Calculations on substitutional Sn on the Ga site (Sn<sub>Ga</sub>) (12-fold site) in IrGa<sub>2</sub> intermetallic [P-62m] (1 in 18) with optB86b-vdW yield a DOS near E<sub>F</sub> (about ±0.4 eV) of 0.315 states/eV per atom. Calculations on substitutional N on the O site (N<sub>O</sub>) in potassium niobium ruthenium oxide (K<sub>2</sub>NbRuO<sub>6</sub>) [Fm-3m] (1 in 24) with HSE06 (remark: doubtful: the cells may differ in a second way, such as a distortion that only some of them made, so their differences needn't come from the stated change) yield a DOS near E<sub>F</sub> (about ±0.4 eV) of 0.158 states/eV per atom.